Computed values

Compound	Space group	Case	experiment	Theory	Remark	Result
orthorhombic nickel monogermanide	-	(0 1 0)-oriented surface, 5.1 Å film	-	WC	-	work function 4.38 eV
Bi5Sb3S6Se6	-	sheet	-	HSE	doubtful	ionization energy 5.93 eV
LuScPCl	No. 160	-	-	MACE-MPA-0 (machine-learned potential)	doubtful: it relaxed to a cell whose proportions differ from the given one's by over 8%	volume 21.1 Å³/atom
CsCl-type NiGa	-	-	a = 2.879 Å (β, CsCl type)	GGA-PBE	-	lattice constant a 2.918 Å
AlBN2	-	film with its surfaces parallel to the (11-20) planes, about 9 Å thick ({110} on the underlying cubic axes), with P for the outermost N	-	PBE+D3(BJ)	-	electron affinity 3.59 eV
ZrTiAl2Sb2	No. 22	neutral titanium antisite on the antimony site (Ti_Sb), 36-atom cell	-	LDA	-	density of states within about 0.4 eV of the Fermi level 0.583 states/eV per atom
TaGe2	P6222	(0001) surface, 4.5 Å film	-	GGA-PBE	-	work function 4.51 eV
ZrHfO4	P-4m2	Sc substituting for Hf, 1 in 4	-	GGA-PBE	doubtful	net spin moment of the cell 0.264 μB; largest spin moment on one atom 0.025 μB
Al2SbAs	P-4m2	-	-	GW (G0W0 from PBE)	-	computed band gap 1.26 eV
PbZnS2	No. 8	-	-	GGA-PBEsol	-	lattice constant a 12.89 Å; lattice constant b 3.748 Å; lattice constant c 4.022 Å; density 5.767 g/cm³; mean distance to the nearest neighbour 2.408 Å; β of the conventional cell 93.93 °
HfTa2MoW2C6	No. 6	-	-	PET-OMat-S (machine-learned potential)	-	highest zone-centre vibration of the computed cell 678.7 cm⁻¹
TiNbGe2Si2	C2	-	-	GGA-PBE	-	energy of formation -0.45 eV/atom